Computed values

r²SCAN gives tetragonal perovskite SnSrO3 an electron effective mass of 0.31 m0. r²SCAN gives Pt3Rh3V2 [P-6m2] a N(E_F) with SOC of 0.82 per eV per atom and a binding energy per atom relative to free atoms (SOC included) of 5.52 eV per atom. r²SCAN predicts that Pu2LiNa3S6 [C2/m] has a cell volume per atom of 22 Å3/atom. r2SCAN+U gives Ni2CoO2(BO3) [Pbam] a nickel 3d occupation number per atom of 8.2, an occupied Ni 3d band center relative to the valence band maximum of -2.96 eV, a cobalt 3d occupation number per atom of 7.1, an occupied Co 3d band center relative to the valence band maximum of -2.82 eV, a boron 2p occupation number per atom of 1.0 and an occupied B 2p band center relative to the valence band maximum of -6.07 eV.